When orthorhombic MgCd2SeTe2 in Immm is calculated with SevenNet-0 (machine-learned potential), the bulk modulus B_0 is 50 GPa.
When MgHg3SeTe3 in R3m is calculated with LDA, the theoretical energy band gap is 0.00 eV.
We ran MACE-MPA-0 (machine-learned potential) on monoclinic CoNi2Pt3Al6 in Pm and found that its ΔE_f is -0.78 eV per atom.
As measured, CeNi (CrB type, Cmcm) has a formation enthalpy of -60.6 kJ/mol, or -0.314 eV/atom. When cubic CeNi in Pm-3m is calculated with HSE06, the ΔE_f is -0.15 eV per atom.